Simulation summary

A Ga atom (bonded to 4 O; 3.05 Å from the defect) at an O vacancy holding one H (charge -1; as H on metal; the missing O was bonded to 3 In and 1 Ga; nearest metals Ga at 2.0 Å, Ga at 2.2 Å, In at 2.3 Å, In at 2.3 Å and In at 2.9 Å) in InGaZnO4 in the amorphous phase was studied in HSE06 on r2SCAN geometries (remark: such values missed their lab check; a learned potential made the glass; metals trap two of the electrons, and in HSE06 such forms are almost never as stable as charge +1; includes a lasting rearrangement of the glass; the sign means little, as η is near 1), where its ⁷¹Ga quadrupolar coupling constant C_Q equals -12.1 MHz.